DFT results

We ran PW91 on CoPdNi [P3m1] (remark: doubtful: it includes the strain energy of another functional's geometry) and found that its formation energy from the elements is 0.10 eV atom⁻¹. We ran r2SCAN on TiCrCoNiSb2 [R3m] (1/1 superlattice) (remark: doubtful: it includes the strain energy of another functional's geometry) and found that its formation energy from the elements is -0.35 eV atom⁻¹. When SnGeTe2 [Cm] is calculated with LDA, the formation energy from the elements is -0.21 eV atom⁻¹. When Na6BiP [P-3m1] (2/2 superlattice) is calculated with revPBE+D3 (remark: doubtful: it includes the strain energy of another functional's geometry), the formation energy from the elements is -0.34 eV atom⁻¹. We ran MACE-MPA-0 (machine-learned potential) on CoNiGeSi [Pm] (2/2 superlattice) and found that its formation energy from the elements is -0.40 eV atom⁻¹. We ran SevenNet-l3i5 (machine-learned potential) on CeCu2SiGe [I4mm] and found that its formation energy from the elements is -0.54 eV atom⁻¹. We ran r2SCAN on C15 HfV2 [Fd-3m] and found that its formation energy from the elements is 0.06 eV atom⁻¹. When Ag2Cu4SnAu [P3m1] (1/1 superlattice) is calculated with PET-OMAD-S (machine-learned potential), the formation energy from the elements is 0.18 eV atom⁻¹. We ran MACE-MPA-0 (machine-learned potential) on Cu2ScAlO4 [P-3m1] (1/1 superlattice) and found that its formation energy from the elements is -2.29 eV atom⁻¹. When ZrSnSe2S2 [Pm] (1/1 superlattice) is calculated with r²SCAN+rVV10 (remark: doubtful: it includes the strain energy of another functional's geometry), the formation energy from the elements is -1.05 eV atom⁻¹. We ran PET-OMat-S (machine-learned potential) on PbGeSn2S2Se2 [P4/mmm] (3/3 superlattice) and found that its formation energy from the elements is -0.37 eV atom⁻¹. When Sc2TaNbO8 [Cmmm] (1/1 superlattice) is calculated with PBE, the formation energy from the elements is -3.11 eV atom⁻¹. When Ni2GeSi [Pmn21] is calculated with PBEsol (remark: doubtful: it includes the strain energy of another functional's geometry), the formation energy from the elements is -0.47 eV atom⁻¹. When Sn2TeS3 [C2] is calculated with PBEsol, the formation energy from the elements is -0.24 eV atom⁻¹. We ran PET-OMAD-S (machine-learned potential) on In2AlGaSb4 [Pm] (2 + 2 superlattice) and found that its formation energy from the elements is -0.08 eV atom⁻¹. When LaYBr3Cl3 [P-6] (1/1 superlattice) is calculated with MACE-MPA-0 (machine-learned potential), the formation energy from the elements is -2.28 eV atom⁻¹. When Nb2MoWS2Se6 [Pmm2] (1/1 superlattice) is calculated with LDA (remark: doubtful: it includes the strain energy of another functional's geometry), the formation energy from the elements is -0.86 eV atom⁻¹. When NbMoCr2Al2C2 [P3m1] (1/1 superlattice) is calculated with PET-OMat-S (machine-learned potential), the formation energy from the elements is -0.25 eV atom⁻¹. When Y2Ag2MgSn [P3m1] (2/2 superlattice) is calculated with AM05 (remark: doubtful: it includes the strain energy of another functional's geometry), the formation energy from the elements is -0.38 eV atom⁻¹. We ran PBEsol on CoCuAs4 [P-1] (remark: doubtful: it includes the strain energy of another functional's geometry) and found that its formation energy from the elements is -0.08 eV atom⁻¹. We ran PBE on orthorhombic nickel monogermanide and found that its formation energy from the elements is -0.31 eV atom⁻¹. When ZrWSn2Se8 [C2/m] is calculated with PBEsol (remark: doubtful: it includes the strain energy of another functional's geometry), the formation energy from the elements is -0.52 eV atom⁻¹. When PdPtGeSi [P2_1] (2/2 superlattice) is calculated with PBEsol (remark: doubtful: it includes the strain energy of another functional's geometry), the formation energy from the elements is -0.58 eV atom⁻¹. When Cu2TlInS4 [I-4] is calculated with PET-OMat-S (machine-learned potential), the formation energy from the elements is -0.36 eV atom⁻¹. When MgVAsP [P-3m1] (4 + 4 superlattice) is calculated with PET-OMat-S (machine-learned potential), the formation energy from the elements is -0.42 eV atom⁻¹. When magnesium metastannate (MgSnO3) [R3m] is calculated with PBE (remark: doubtful: it includes the strain energy of another functional's geometry), the formation energy from the elements is -1.88 eV atom⁻¹. We ran PBE on FeCoB2 [Amm2] (remark: doubtful: it includes the strain energy of another functional's geometry) and found that its formation energy from the elements is -0.37 eV atom⁻¹. When Ni2SbAs [P-6m2] is calculated with PBE (remark: doubtful: it includes the strain energy of another functional's geometry), the formation energy from the elements is -0.24 eV atom⁻¹. When Fe2Co2PdPtNi2 [Pmmm] (1/1 superlattice) is calculated with PET-OMat-S (machine-learned potential), the formation energy from the elements is -0.09 eV atom⁻¹. When CsSnICl2 [P4/mmm] is calculated with revPBE (remark: doubtful: it includes the strain energy of another functional's geometry), the formation energy from the elements is -1.25 eV atom⁻¹. We ran PBE on rhombohedral nickel subselenide (remark: doubtful: it includes the strain energy of another functional's geometry) and found that its formation energy from the elements is -0.21 eV atom⁻¹. Experimentally, it has a formation enthalpy of -179.5 kJ/mol (298.15 K, direct reaction calorimetry). When TiNbCN [P3m1] is calculated with PET-OMAD-S (machine-learned potential), the formation energy from the elements is -1.16 eV atom⁻¹.